DFT results

r²SCAN gives URuSi (Pnma) a net moment of 0.00 μB/atom.
r2SCAN+U predicts that Sc2MoO6 (P42/mnm) has a net moment of 0.00 μB/atom.
HSE gives ordered Mg0.5Zn0.5TiO3 (R3) a net moment of 0.00 μB/atom.
r²SCAN predicts that InSn2S4 (R-3m) has a net moment of 0.00 μB/atom.
r²SCAN gives Ti2PdC (P63/mmc) a net moment of 0.00 μB/atom.
r2SCAN+rVV10 gives ErZnAsO (P4/nmm) (remark: 4f moments left out) a net moment of 0.00 μB/atom.
r²SCAN gives Rb3Au3Sb2 (R-3m) a net moment of 0.00 μB/atom.
HSE gives Ti3SnO8 (Immm) a net moment of 0.00 μB/atom.
r²SCAN predicts that Mn2SiS4 olivine has a net moment of 0.00 μB/atom.
r²SCAN predicts that NiNb2O6 (P42/mnm) has a net moment of 0.00 μB/atom.
r²SCAN predicts that Ca2Cu3Ga6 (P-62m) has a net moment of 0.00 μB/atom.
r²SCAN gives TaV2C (C2/m) a net moment of 0.00 μB/atom.
r2SCAN+rVV10 predicts that LiYP4O12 (C2/c) has a net moment of 0.00 μB/atom.
r²SCAN gives AgMg2AlTe4 (I-4) a net moment of 0.00 μB/atom.
r²SCAN gives ordered Sr0.8Ca0.2O (I4/m) a net moment of 0.00 μB/atom.
r2SCAN+rVV10 predicts that Li3YBi2 (P-3m1) has a net moment of 0.00 μB/atom.
r²SCAN predicts that Ta2Ir6B (Fm-3m) has a net moment of 0.00 μB/atom.
r²SCAN predicts that ω-RhCu2Al7 has a net moment of 0.00 μB/atom.
r²SCAN predicts that NiCu3 (Pm-3m) has a net moment of 0.00 μB/atom.
r2SCAN+U gives tetragonal BaMoO4 a net moment of 0.00 μB/atom.
r2SCAN+rVV10 gives Ca3Al2O6 (R-3m) a net moment of 0.00 μB/atom.
r²SCAN predicts that Na7Ti13O26 (P-1) (remark: the magnetic order is undecided) has a net moment of 0.15 μB/atom.
r²SCAN predicts that MgScO(BO3) (Pnma) has a net moment of 0.00 μB/atom.
GGA-PBEsol predicts that Zr2Nb2Rh (I4/mmm) has a net moment of 0.00 μB/atom.
HSE predicts that Ti3SiN4 (Pm-3m) (remark: the magnetic order is undecided) has a net moment of 0.00 μB/atom.
r²SCAN gives ordered Sn0.5Ge0.5O2 (I-4) a net moment of 0.00 μB/atom.
r2SCANh predicts that KTiTaO5 (Pnma) has a net moment of 0.00 μB/atom.
r²SCAN gives Zr3AlO (Pm-3m) (remark: the magnetic order is undecided) a net moment of 0.15 μB/atom.
r2SCAN+rVV10 predicts that ordered Ge0.5Si0.5S2 (I-4) has a net moment of 0.00 μB/atom.
r2SCAN+rVV10 predicts that K2PtTe2 (Cmc21) has a net moment of 0.00 μB/atom.
r²SCAN gives LaHfRh (I4/mmm) a net moment of 0.00 μB/atom.
HSE predicts that Cu2BeSnSe4 (I-4) has a net moment of 0.00 μB/atom.